Computed values

Within r²SCAN+rVV10, WTiTe4 (P-6m2) (constrained to the NbWTe4 lattice) is found to have a calculated energy band gap of 0.00 eV.

Ni4Bi3Sb (P-3m1) (P-3m1 order with 50% unlike pairs) was studied in PBE, where its calculated energy band gap equals 0.00 eV.